DFT results

Q: What does r²SCAN, against HSE06's band edges give for a Cu vacancy (Vac_Cu) in sulvanite Cu₃VS₄?
A: The acceptor transition level relative to the valence band maximum is 0.09 eV and the depth ΔE of the deepest defect level from the closer of E_c and E_v is 0.09 eV.

Q: What does a hydrogen-like model (on r²SCAN+rVV10's band mass) give for a Zn-for-In substitution (Zn_In) in InP (remark: a hydrogen-like estimate)?
A: The acceptor transition level relative to the valence band maximum is 0.04 eV and the depth ΔE of the deepest defect level from the closer of E_c and E_v is 0.04 eV.

Task: estimate the r²SCAN+rVV10, against HSE06's band edges result for an Ag-for-Zn substitution (Ag_Zn) in ordered Mg₀.₇₅Zn₀.₂₅Te (P4̄3m).
Answer: acceptor transition level relative to the valence band maximum 0.82 eV and depth ΔE of the deepest defect level from the closer of E_c and E_v 0.82 eV

Q: What does a hydrogen-like model (on r²SCAN's band mass) give for a C-for-P substitution (C_P) in Be₂Ge₂As₃P (C2) (remark: a hydrogen-like estimate)?
A: The acceptor transition level relative to the valence band maximum is 0.04 eV and the depth ΔE of the deepest defect level from the closer of E_c and E_v is 0.04 eV.

Task: estimate the r²SCAN+rVV10, against HSE06's band edges result for an As-for-Te substitution (As_Te) in ordered Mg₀.₂Zn₀.₈Te (P3m1).
Answer: acceptor transition level relative to the valence band maximum 0.60 eV, depth ΔE of the deepest defect level from the closer of E_c and E_v 0.60 eV, defect PL peak position 1.28 eV and defect capture barrier E_b (classical) 0.99 eV

Task: estimate the r²SCAN, against HSE06's band edges result for a Cr-for-Ge substitution (Cr_Ge) in Cu₂CdGeSe₂S₂ (C2).
Answer: acceptor transition level relative to the valence band maximum 1.07 eV and depth ΔE of the deepest defect level from the closer of E_c and E_v 0.13 eV

Task: estimate the r²SCAN+rVV10, against HSE06's band edges result for an As-for-Se substitution (As_Se) in CdZn₂Se₃ (Cc).
Answer: acceptor transition level relative to the valence band maximum 0.74 eV and depth ΔE of the deepest defect level from the closer of E_c and E_v 0.74 eV

Q: What does r²SCAN, against HSE06's band edges give for Zn on Al's site in ScAl3N4 (Amm2)?
A: The acceptor transition level relative to the valence band maximum is 1.23 eV and the depth ΔE of the deepest defect level from the closer of E_c and E_v is 1.23 eV.

Task: estimate the r²SCAN, against HSE06's band edges result for a Si-for-P substitution (Si_P) in cubic BP.
Answer: acceptor transition level relative to the valence band maximum 0.21 eV and depth ΔE of the deepest defect level from the closer of E_c and E_v 0.21 eV

Q: What does a hydrogen-like model (on r²SCAN+rVV10's band mass) give for a Pb-for-Sc substitution (Pb_Sc) in Sc₂GeTe₄ (C2/m) (remark: a hydrogen-like estimate)?
A: The acceptor transition level relative to the valence band maximum is 0.00 eV and the depth ΔE of the deepest defect level from the closer of E_c and E_v is 0.00 eV.

Q: What does r²SCAN, against HSE06's band edges give for a Ni-for-Zr substitution (Ni_Zr) in Pb₈Zr₅Ti₃O₂₄ (Pm)?
A: The acceptor transition level relative to the valence band maximum is 0.69 eV, the depth ΔE of the deepest defect level from the closer of E_c and E_v is 1.17 eV, the defect PL peak position is 1.35 eV and the defect capture barrier E_b (classical) is 0.42 eV.

Q: What does r²SCAN, against HSE06's band edges give for Be on Al's site in InAlP2 (P-4m2)?
A: The acceptor transition level relative to the valence band maximum is 0.10 eV and the depth ΔE of the deepest defect level from the closer of E_c and E_v is 0.10 eV.

Task: estimate the a hydrogen-like model (on r²SCAN+rVV10's band mass) result for a Cu-for-Hg substitution (Cu_Hg) in Hg₂BeTe₃ (Cmc2₁) (remark: a hydrogen-like estimate).
Answer: acceptor transition level relative to the valence band maximum 0.02 eV and depth ΔE of the deepest defect level from the closer of E_c and E_v 0.02 eV

Task: estimate the r²SCAN, against HSE06's band edges result for an In-for-Si substitution (In_Si) in CdZnSi₂P₄ (I4̄).
Answer: acceptor transition level relative to the valence band maximum 0.23 eV and depth ΔE of the deepest defect level from the closer of E_c and E_v 0.23 eV

Task: estimate the a hydrogen-like model (on r²SCAN+rVV10's band mass) result for interstitial N in Sb2AsS2 (C2/m) (remark: a hydrogen-like estimate).
Answer: acceptor transition level relative to the valence band maximum 0.00 eV and depth ΔE of the deepest defect level from the closer of E_c and E_v 0.00 eV

Q: What does r²SCAN+rVV10, against HSE06's band edges give for a Sb-for-Se substitution (Sb_Se) in Mg₂Cd₂TeSe₃ (C2)?
A: The acceptor transition level relative to the valence band maximum is 1.44 eV, the depth ΔE of the deepest defect level from the closer of E_c and E_v is 0.95 eV, the defect PL peak position is 0.58 eV and the defect capture barrier E_b (classical) is 0.22 eV.

Task: estimate the a hydrogen-like model (on r²SCAN+rVV10's band mass) result for an interstitial P atom (Pᵢ) in SrSbSe₂F (P4/nmm) (remark: a hydrogen-like estimate).
Answer: acceptor transition level relative to the valence band maximum 0.00 eV and depth ΔE of the deepest defect level from the closer of E_c and E_v 0.00 eV

Q: What does r²SCAN, against HSE06's band edges give for a Cu-for-Zn substitution (Cu_Zn) in ZnGaPS (R3m)?
A: The acceptor transition level relative to the valence band maximum is 0.70 eV and the depth ΔE of the deepest defect level from the closer of E_c and E_v is 0.70 eV.

Task: estimate the a hydrogen-like model (on r²SCAN+rVV10's band mass) result for an Ag-for-As substitution (Ag_As) in GeAs₄Te₇ (P3̄m1) (remark: a hydrogen-like estimate).
Answer: acceptor transition level relative to the valence band maximum 0.00 eV and depth ΔE of the deepest defect level from the closer of E_c and E_v 0.00 eV

Q: What does a hydrogen-like model (on r²SCAN's band mass) give for a Ca-for-Sc substitution (Ca_Sc) in Sc₂S₃ (Fddd) (remark: a hydrogen-like estimate)?
A: The acceptor transition level relative to the valence band maximum is 0.02 eV and the depth ΔE of the deepest defect level from the closer of E_c and E_v is 0.02 eV.

Task: estimate the r²SCAN, against HSE06's band edges result for a Na-for-Mg substitution (Na_Mg) in forsterite (Mg₂SiO₄) (Pnma).
Answer: acceptor transition level relative to the valence band maximum 1.76 eV, depth ΔE of the deepest defect level from the closer of E_c and E_v 1.76 eV, defect PL peak position 3.65 eV and defect capture barrier E_b (classical) 2.57 eV

Task: estimate the r²SCAN, against HSE06's band edges result for an interstitial S atom (Sᵢ) in α-NbO₂.
Answer: acceptor transition level relative to the valence band maximum 1.21 eV

Q: What does r²SCAN, against HSE06's band edges give for an In-for-Ge substitution (In_Ge) in Cu₂GeO₃ (Cc)?
A: The acceptor transition level relative to the valence band maximum is 0.24 eV, the depth ΔE of the deepest defect level from the closer of E_c and E_v is 0.24 eV, the defect PL peak position is 1.18 eV and the defect capture barrier E_b (classical) is 2.90 eV.

Q: What does r²SCAN, against HSE06's band edges give for Cr on Ga's site in Zn2GaPN4 (I-4)?
A: The acceptor transition level relative to the valence band maximum is 3.23 eV, the defect PL peak position is 1.65 eV and the defect capture barrier E_b (classical) is 1.09 eV.